Simulation summary

YPd<sub>2</sub>Ga (space group Pnma), (110) slab, 7.6 Å slab by HISS => theoretical bandgap energy 0.00 eV
Sc4As3S (space group Cmmm), In substituting for Sc (next to 4 As and 2 S), 1 in 16 by SevenNet-0 (machine-learned potential) => substitution energy 2.92 eV
Ge9C (space group Cm) by HSE03 => electronic density of states near the Fermi level (within about 0.2 eV) 0.026 states/eV per atom
Zr<sub>3</sub>Ga<sub>5</sub> (space group Cmcm), (100) slab, 8.8 Å slab by DFT (PBEsol) => surface energy per unit area 2.17 J m-2
andalusite (Al<sub>2</sub>SiO<sub>5</sub>), As<sub>Si</sub> defect, 1 in every 4 substituted by HSE06 hybrid DFT => theoretical largest energy gap near the Fermi level 2.316 eV, theoretical occupied-unoccupied gap 1.930 eV, net magnetic moment of the simulation cell (spin only) 1 Bohr magnetons, maximum local spin moment 0.186 Bohr magnetons; vs measured: undoped Al2SiO5 (andalusite, Pnnm): band gap 9.2 eV (300 K, normal-incidence specular reflectance)
Pd<sub>2</sub>In (space group Pnma), (001) slab, 12.4 Å slab by HSE06 hybrid DFT => work function 4.25 eV
HfVCo<sub>4</sub> (space group F-43m), Zr<sub>Hf</sub> defect, 1 in every 4 substituted by DFT-LDA (remark: doubtful) => net magnetic moment of the simulation cell (spin only) 0.252 Bohr magnetons
ScZr2Zn6, (10-10) film, about 13 Å thick ({11-20} on the underlying hexagonal axes), with Mg for the outermost Zn by r2SCAN meta-GGA => work function 3.89 eV